Within HSE06, SrBa4O5 [#63] is found to have a magnetic moment of 0.00 μ_B/atom.
HgCuTeI [#51] was studied in HSE06+D3, where its magnetic moment equals 0.00 μ_B/atom.
Within r2SCAN, ReVFeSr3O9 [#156] (remark: the magnetic order is undecided) is found to have a magnetic moment of 0.00 μ_B/atom.
AlTb3 [#221] was studied in PBEsol (remark: 4f moments left out), where its magnetic moment equals 0.00 μ_B/atom.
Within r2SCAN, V2Ta2SrO11 [#9] is found to have a magnetic moment of 0.00 μ_B/atom.
Within r2SCAN, SnTi2O5 [#63] is found to have a magnetic moment of 0.00 μ_B/atom.
Within r²SCAN+rVV10, W2In3Se7 [#174] is found to have a magnetic moment of 0.00 μ_B/atom.
Within HSE06, AlAsO4 [#65] is found to have a magnetic moment of 0.00 μ_B/atom.
Y2N [#166] was studied in optB86b-vdW, where its magnetic moment equals 0.00 μ_B/atom.
Within r2SCAN, WHfLi2N4 [#7] is found to have a magnetic moment of 0.00 μ_B/atom.
Be3SeS2 [#44] was studied in HSE06, where its magnetic moment equals 0.00 μ_B/atom.
InCsI2 [#62] was studied in r²SCAN+rVV10, where its magnetic moment equals 0.00 μ_B/atom.
Within r2SCAN, Zr7B2N6 [#164] is found to have a magnetic moment of 0.00 μ_B/atom.
Within r²SCAN+rVV10, ScMg2AgSe4 [#65] is found to have a magnetic moment of 0.00 μ_B/atom.
Within r2SCAN, Bi4Ti3O12 [I-43d] is found to have a magnetic moment of 0.00 μ_B/atom.
chalcopyrite CdSiSb2 was studied in r²SCAN+rVV10, where its magnetic moment equals 0.00 μ_B/atom.
Sc2Lu3Ge3 [#193] was studied in PBEsol, where its magnetic moment equals 0.00 μ_B/atom.
Al6Cu6Si11P20Se4 [#1] was studied in HSE06, where its magnetic moment equals 0.00 μ_B/atom.
NbTaO3F3 [#9] was studied in r2SCAN, where its magnetic moment equals 0.00 μ_B/atom.
Sn3Ir3Ge4 [#229] was studied in r2SCAN, where its magnetic moment equals 0.00 μ_B/atom.
RhLi6H8 [#225] was studied in PBEsol, where its magnetic moment equals 0.00 μ_B/atom.
Au4Al3 [I4/mmm] was studied in r2SCAN, where its magnetic moment equals 0.00 μ_B/atom.
Within r²SCAN+U, Mg3Ni4O8 [P1] (remark: the magnetic order is undecided) is found to have a magnetic moment of 0.04 μ_B/atom.
Within r2SCAN, TaRbO3 [#160] is found to have a magnetic moment of 0.00 μ_B/atom.